Computed values

Ca3 Ge4 Ru4 (No. 217); r²SCAN; average vacancy-set energy: 1.91 eV